First-principles data

cobalt monoaluminide (Pm-3m), sheared along [-1-11] on (112), cell otherwise free to relax by r²SCAN => true shear stress (at 21% shear strain) 13.6 GPa, true shear stress (at 24.5% shear strain) 14.0 GPa, true shear stress (at 28% shear strain) 14.1 GPa, true shear stress (at 31.5% shear strain) 14.0 GPa, true shear stress (at 35% shear strain) 13.5 GPa